Simulation summary

compound  system  theory  remark  harmonic wavenumber [cm-1]
amorphous SiO2 surface with 4.1 OH groups per nm²  band of the bend of OH bonded to Si (the higher in wavenumber of 2 such; one mode per cell) at the reacting site after the step O-H* + O-Hf(OH)3* → (O)2Hf(OH)2* + H2O (earlier: HfCl4 binds at O-H and loses Cl as HCl, then H2O replaces the grafted group's Cl with OH, releasing HCl (three times)), A_cell = 1.5 nm²  rev-vdW-DF2  such values missed their lab check in r2SCAN+rVV10; one small patch, and a learned potential made the glass; the product may have lower forms  1119